Computed values

compound	symmetry	functional	remark	formation energy per atom [eV per atom]
ordered MnS0.5Te0.25Se0.25	P-6m2, no. 187	MACE-MPA-0 (machine-learned potential)	not the ground state	-0.36